{"formula": "rutile SnO2", "case": "rhodium at the tin position (RhSn), charge +1, spin 1, about D2h symmetry, nucleus: Sn with 6 O at 2.05 to 2.13 Å, 3.73 Å from the atom with the most spin, mean of 4 alike", "xc": "r2SCAN on HSE06 geometries", "remark": "the isotropic part lacks core polarization", "isotropic ¹¹⁹Sn hyperfine coupling a [MHz]": 19.6, "axial ¹¹⁹Sn hyperfine coupling b (A∥ = a + 2b) [MHz]": 0.48}